Calculated properties

InCu2BaSe3S in #8; r²SCAN; shortest Ba–neighbor distance in the first coordination shell: 3.170 Å; longest Ba–neighbour distance in the first coordination sphere: 3.358 Å